Simulation summary

- Ni5PdC2 (space group #5): r²SCAN average distance between Ni and its 2 nearest neighbours 1.870 Å, average distance between Pd and its 2 nearest neighbours 2.072 Å